Simulation summary

[DFT-r2SCAN] tetragonal CrNiPt6 (P4/mmm), neutral missing Cr atom (v(Cr)), 32-atom cell: mean outward displacement of first-shell atoms from the defect site = -0.019 angstrom, maximum host-atom displacement Δr_max = 0.021 angstrom